Simulation summary

- barium copper zinc germanide Ba₂CuZn₄Ge₃ (space group P4̄m2): PET-OMAD-S (machine-learned potential) E_form -0.3 eV/atom